Calculations on I substituting for Te in Pd7GaAs2Te2 in I4/mmm (1 in 4) with r2SCAN+SOC (remark: doubtful: it includes the strain energy of another functional's geometry) yield a substitution energy E_sub of 0.40 eV.
Calculations on a Ni atom occupying a Pd lattice site in monoclinic SnCu2Pd2 in C2/m (site fraction 1/12) with HSE06 yield a substitution energy E_sub of 0.91 eV.
With BLYP, we obtain for a Se atom occupying a P lattice site in orthorhombic IrPTe in Pca21 (site fraction 1/8) (remark: doubtful: it includes the strain energy of another functional's geometry) a substitution energy E_sub of 1.41 eV.
Calculations on a La atom occupying a Ba lattice site in orthorhombic SnGa4Pd3Ba2 in C222 (site fraction 1/6) with r2SCAN yield a substitution energy E_sub of -0.73 eV.
Calculations on a P atom occupying a Te lattice site (next to 1 Cd and 3 Zn) in trigonal Zn2Cd2S3Te in P3m1 (site fraction 1/6) with r2SCAN yield a substitution energy E_sub of 0.73 eV.
Calculations on P substituting for Te in CsAlTe2 in C2/c (1 in 24) with LDA (remark: doubtful: it includes the strain energy of another functional's geometry) yield a substitution energy E_sub of 1.75 eV.
Calculations on a Si atom occupying a Ti lattice site in Ruddlesden–Popper Ti2Sr3O7 in I4/mmm (site fraction 1/8) with PBEsol yield a substitution energy E_sub of 1.50 eV.
Calculations on a Se atom occupying a Sb lattice site (site 1 of 3) in monoclinic Ga7P2As2Sb3 in Cm (site fraction 1/9) with PET-OMAD-S (machine-learned potential) yield a substitution energy E_sub of -0.75 eV.